DFT results

AuBaO4 [P-1, no. 2] by LAK (remark: doubtful) → CBM effective mass 1.39 m₀
WHfK2O6 [Fm-3m, no. 225] by r²SCAN (remark: doubtful) → harmonic mean of the directional hole effective masses 1.585 m₀
InGaAl4P2Sb4 [Cm] by HISS+SOC → calculated direct gap E_g,dir 1.687 eV
Cd5ZnSe6 [P3m1], on the lattice of Cd5ZnS6 by HSE → calculated direct gap E_g,dir 1.834 eV
SnZnCdSe4 [I-4, no. 82], -1% equibiaxial strain in (001) by HSEsol → calculated direct gap E_g,dir 1.687 eV
LuMn2O6 [P-31m] by r²SCAN → net magnetization 0.56 μB per atom
Ba2ScSbO6 [Fm-3m], +0.75% biaxial strain in the (001) plane by optB88-vdW → E(ε) − E(0) 1.391 meV/atom, average in-plane normal stress (+ tensile, − compressive) 2.040 GPa
InGa2Al3Sb6 [P3m1] by r²SCAN+D3(BJ)+SOC → mean atomic volume 29.7 Å^3/atom